DFT results

r2SCAN on r2SCAN+rVV10 geometries run on clean m-HfO2(001), surface Hf atom (bonded to 5 O, and to F of the adsorbate; 0.9 Å below the adsorbate-free surface's top heavy atom) beside intact adsorbed CHF3, adsorbate coverage of 0.95 per nm² (remark: the surface is metastable, as it has a lower form; a bond of the surface opens) finished: ground-state Bader charge of Hf = 2.59 e, q_Bader(Hf) with the core hole (hole charge included) = 2.73 e